Computed values

Task: estimate the DFT-r2SCAN result for a •C≡Si_3 centre near the polar-face 4H-SiC/SiO2 interface (0.8 Å into the 4H-SiC from interface 2, the C face, (000-1), of 4H-SiC against SiO2, total charge +1, reaction: among the atoms of C-H + H on an anion, a step that breaks O-H and forms C-H) (remark: one path at one site in one model; the reactants have a lower arrangement; the same calculation in HSE06 missed its lab check).
Answer: initial-state energy relative to the neutral DB, H2 gas and a hole at the 4H-SiC valence-band edge -2.39 eV